Calculated properties

When KSrHgI5 (C2/c) is calculated with r2SCAN+rVV10, the mean Bader charge on potassium atoms is 0.86 e, the mean Bader charge on strontium atoms is 1.54 e, the mean Bader charge on mercury atoms is 0.47 e and the mean Bader charge on iodine atoms is -0.57 e.
We ran r2SCAN+rVV10 on CuC<sub>4</sub>N<sub>10</sub>H<sub>10</sub>Cl<sub>2</sub> (P-1) and found that its mean Bader charge on copper atoms is 1.08 e, its mean Bader charge on carbon atoms is 0.94 e, its mean Bader charge on nitrogen atoms is -0.60 e, its mean Bader charge on hydrogen atoms is 0.25 e and its mean Bader charge on chlorine atoms is -0.65 e.
When ordered Mg<sub>0.5</sub>Zn<sub>0.5</sub>Mn<sub>2</sub>S<sub>4</sub> (C2/m) is calculated with r2SCAN, the mean Bader charge on magnesium atoms is 1.70 e, the mean Bader charge on zinc atoms is 1.04 e, the mean Bader charge on manganese atoms is 1.33 e and the mean Bader charge on sulfur atoms is -1.01 e.
We ran r2SCAN on MgWO4 (Pbcn) and found that its mean Bader charge on magnesium atoms is 1.78 e, its mean Bader charge on tungsten atoms is 3.12 e and its mean Bader charge on oxygen atoms is -1.22 e.
When Sr<sub>3</sub>Pd<sub>7</sub>Cu<sub>2</sub> (R-3m) is calculated with r2SCAN, the mean Bader charge on strontium atoms is 1.36 e, the mean Bader charge on palladium atoms is -0.59 e and the mean Bader charge on copper atoms is 0.04 e.
We ran r2SCAN on LiSr<sub>2</sub>IO<sub>6</sub> (C2/m) and found that its mean Bader charge on lithium atoms is 0.92 e, its mean Bader charge on strontium atoms is 1.65 e, its mean Bader charge on iodine atoms is 3.64 e and its mean Bader charge on oxygen atoms is -1.31 e.
We ran r2SCAN+U on manganese(III) orthophosphate (P-1) and found that its mean Bader charge on manganese atoms is 1.93 e, its mean Bader charge on phosphorus atoms is 3.89 e and its mean Bader charge on oxygen atoms is -1.45 e.
We ran r2SCAN+rVV10 on SnTe<sub>5</sub> (C2/m) and found that its mean Bader charge on tin atoms is 0.85 e and its mean Bader charge on tellurium atoms is -0.17 e.
When MoSbO5 (P21/c) is calculated with r2SCAN+U, the mean Bader charge on molybdenum atoms is 2.68 e, the mean Bader charge on antimony atoms is 3.18 e and the mean Bader charge on oxygen atoms is -1.17 e.
We ran r2SCAN on Ta3Fe8Ga (P3m1) and found that its mean Bader charge on tantalum atoms is 0.93 e, its mean Bader charge on iron atoms is -0.35 e and its mean Bader charge on gallium atoms is -0.01 e.
When Rb<sub>2</sub>NaNpS<sub>4</sub> (P2/m) is calculated with r2SCAN+rVV10, the mean Bader charge on rubidium atoms is 0.80 e, the mean Bader charge on sodium atoms is 0.86 e, the mean Bader charge on neptunium atoms is 2.05 e and the mean Bader charge on sulfur atoms is -1.13 e.
When InNpVCl<sub>6</sub> (P-31c) is calculated with r2SCAN+U, the mean Bader charge on indium atoms is 0.85 e, the mean Bader charge on neptunium atoms is 2.12 e, the mean Bader charge on vanadium atoms is 1.45 e and the mean Bader charge on chlorine atoms is -0.74 e.